Computed values

Task: estimate the r²SCAN+rVV10 result for the Cm InGa3N4(010) [wurtzite (11-20)]/I-4 Cu2ZnSnS4(100) interface.
Answer: work of separation 1.35 J/m², shortest distance across 1.78 Å and interface dipole -0.608 eV

Task: estimate the r²SCAN+rVV10 result for the Cmcm NaAlF4(010)/P2/c InTaO4(110) interface.
Answer: work of separation 1.17 J/m², shortest distance across 2.26 Å and interface dipole -1.11 eV